First-principles data

P substituting for N in BN (space group F-43m) (1 in 27) was studied in BLYP (remark: doubtful: it includes the strain energy of another functional's geometry), where its energy of substitution equals 6.45 eV.